{"formula": "CdVO3", "sg": "Pnma", "case": "(100) surface, 14.3 Å film", "xc": "BEEF-vdW", "ionisation energy [eV]": 3.90}
{"formula": "ScHfIrCo", "sg": "F-43m, no. 216", "xc": "optPBE-vdW", "DOS near EF (about ±0.4 eV) [states/eV per atom]": 0.609, "spin polarisation near the Fermi level [%]": 9.07, "maximum site-projected spin moment [Bohr magnetons]": 1.042}
{"formula": "Hf5Co4Zn", "sg": "P4/mmm, no. 123", "case": "(110) surface, 4.4-Å-thick slab", "xc": "HSE", "remark": "doubtful: it includes the strain energy of another functional's geometry", "surface formation energy [J/m^2]": 2.19}
{"formula": "Ga4BNP4", "sg": "Cm", "case": "(010) surface, 7.2 Å film", "xc": "HSE", "calculated Eg^dir [eV]": 1.894}